{"compound": "GaSb", "space_group": "F-43m", "system": "interstitial Li at the antiphase boundary on (110), charge +1", "method": "r²SCAN (VASP)", "Bader charge of Li (on the lowest site in the fault) [e]": 0.9, "shortest Li-Ga distance (on the lowest site in the fault) [Å]": 2.689, "Bader charge of Li (far from the fault) [e]": 0.9, "shortest Li-Ga distance (far from the fault) [Å]": 2.723}